{"compound": "amorphous HfO₂ film surface with an areal OH density of 6.7/nm²", "system": "reaction O-[C4H12NSi]* + Hf(OiPr)4 → O-Hf(OiPr)3* + [C4H12NSi]OiPr (Hf(OiPr)4 = tetraisopropoxohafnium) at a full inhibitor layer of bis(dimethylamino)dimethylsilane (bound by SiMe2(NMe2)2 + H* → SiC4H12N* + C2H7N; 1.7 per nm²), A = 1.19 nm² per cell", "method": "optB88-vdW//r2SCAN+rVV10", "remark": "not checked against measurements; one patch of a glass that a learned potential made", "saddle-point energy relative to the isolated reactants [eV]": 0.65, "reaction energy with the products still adsorbed, referenced to the separated reactants [eV]": -1.30, "reaction energy between isolated reactants and isolated products [eV]": -0.38}